Computed values

| crystal | symmetry | system | theory | remark | ¹²⁵Te isotropic hyperfine parameter a [MHz] | anisotropic ¹²⁵Te hyperfine constant b (A∥ = a + 2b) [MHz] |
|---|---|---|---|---|---|---|
| diamond cubic Si | Fd-3m | Au on Si's site next to Te on Si's site, charge +1, spin 1, about C3v symmetry, nucleus: Te with 3 Si at 2.57 Å and 1 Au at 2.74 Å, part of the defect, 2.74 Å from the atom with the most spin | DD-PBE0 on HSE06 geometries | the ground state is unsure; the isotropic part lacks core polarization | 59.0 | 3.78 |